Si: silicon with 1 As, 1 F and 2 H added, and 2 Si removed, structure a40c29 by PBEsol => energy from the start -0.91 eV
SiO2: α-quartz with 1 F, 1 N and 3 H added, in charge state −1, structure 7db848 by PBEsol => energy from the start 0.06 eV
HfO2: polar orthorhombic HfO2 with 2 La and 2 H added, and 2 Hf and 1 O removed, in charge state −2, structure 44d59e by PBEsol => energy from the start -3.69 eV
In2O3: In2O3 with 1 N and 2 Sn added, and 2 In removed, in charge state +1, structure ca15b9 by PBEsol => energy from the start -0.22 eV
SiC: 4H-SiC with 3 C and 1 H added, and 1 Si removed, in charge state +1, structure c3a26c by PBEsol => energy from the start -0.38 eV